compound  space group  system  theory  remark  result  lab value
FeGe2  I4/mcm  In substituting for Ge, 1 in 16  PBEsol  doubtful  total magnetization of the cell 8.659 μB  -
HfNb2WN4  P-6m2  -  PET-OMat-S (machine-learned potential)  without LO-TO splitting  highest optical phonon frequency at Γ 636 1/cm  -
Ba4PtO6  R-3c  Ba_i⁰, 44-atom supercell, referenced to the pure elements  SCAN+rVV10  doubtful: it includes the strain energy of another functional's geometry  defect formation energy 2.76 eV  -
Mg4PtPdGe2  -  (11-20) film, about 9 Å thick, with Zn for the outermost Mg  r2SCAN  -  work function 4.65 eV  -
tetragonal scheelite BiVO4  -  P_Bi, 1 in every 4 substituted  OFR2  doubtful: it includes the strain energy of another functional's geometry  substitution energy 1.35 eV  -
Sr2PdIn2Sn4  I4/mmm  -  LDA  -  DOS within ~0.4 eV of E_F 0.491 states/eV per atom  -
NiBiSe(001) surface  P2_13  12.3-Å-thick slab  PBEsol  -  DOS within ~0.2 eV of E_F 0.529 states/eV per atom  -
BeZn2Te3(100) surface  Imm2  4.2-Å-thick slab  SevenNet-0 (machine-learned potential)  -  surface energy σ 0.20 J/m²  -
ScTi5Co6  Immm  (001) surface, 18.9 Å film  r2SCAN  doubtful  DOS within ~0.2 eV of E_F 0.543 states/eV per atom; degree of spin polarisation around E_F 32.84 %; maximum site-projected spin moment 1.392 μB  -
YMn2B2(100) surface  I4/mmm  6.9-Å-thick slab  HSE06  doubtful: it includes the strain energy of another functional's geometry  surface energy σ 1.44 J/m²  -
Cr2TiW2N5  P3m1  V_Cr⁰ (site 1 of 2), 40 atoms per supercell  vdW-DF2  doubtful  DOS within ~0.4 eV of E_F 0.501 states/eV per atom; degree of spin polarisation around E_F 19.13 %; total magnetization of the cell 6.43 μB; maximum site-projected spin moment 1.532 μB  -
Mg2Rh3Ge2(10-11) surface  R-3m  3.6-Å-thick slab  HSE06  -  DOS within ~0.2 eV of E_F 0.504 states/eV per atom  -
ordered GaSe0.5S0.5  P2/m  sheet, 2L  MS0  -  calculated electronic band gap 2.16 eV  -
AuAsTe  Pnma  -  r2SCAN  -  DOS within ~0.4 eV of E_F 0.283 states/eV per atom  -
tetragonal YC2  I4/mmm  (001) surface, 12.3 Å film  LDA  -  work function 4.64 eV  -
Ru2RhCo4  Cm  -  MVS  -  DOS within ~0.4 eV of E_F 1.127 states/eV per atom; degree of spin polarisation around E_F -33.72 %; maximum site-projected spin moment 1.991 μB  -
TlCl3  C2/m  -  PET-OMat-S+D3(BJ) (machine-learned potential)  -  heat of formation -0.97 eV atom⁻¹  formation enthalpy -315 kJ/mol (YCl3 type)
K2NaInBr4  P2/m  Pb_In, 1 in every 4 substituted  HSE06  -  substitution energy 1.20 eV  -
LiScI4  C2/m  S_I (next to 1 Li and 2 Sc), 1 in every 24 substituted  r2SCAN+D3(BJ)  -  calculated largest spacing between adjacent energy levels near the Fermi level 1.673 eV; calculated occupied-unoccupied gap 0.000 eV  -
CaPd4Ga6  P-6m2  -  HISS  -  atomic volume 17.0 A^3/atom  -
L21 MnCo2Si  -  -  PBEsol+DMFT  -  highest long-lived on-site d-electron moment in the paramagnetic (PM) phase 3.301 μB; largest instantaneous d-electron local moment 3.500 μB  -
Zn5S2SeTe2  I-4m2  (100) surface, 8.1 Å film  r2SCAN  -  calculated minimum vertical band gap 1.887 eV  -
PbI2  P3m1  sheet, 3 layers  HSE06  -  EA 3.65 eV  -
TaMo2Si6(100) surface  C2/m  17.8-Å-thick slab  vdW-DF3-opt1  -  DOS within ~0.2 eV of E_F 0.341 states/eV per atom  -